Simulation summary

Task: estimate the r²SCAN+rVV10 result for (3-aminopropyl)triethoxysilane adsorbed on Ru(0001), with a full layer of H in fcc hollows (adsorbed as the whole molecule, 0.63 per square nanometre) (remark: at best metastable, as a reacted form is lower in r2SCAN+rVV10).
Answer: shortest N_ads–Ru_surf bond distance 2.33 Å, maximum change in C–C bond length upon adsorption 0.015 Å and largest adsorption-induced change in Si-O bond length -0.011 Å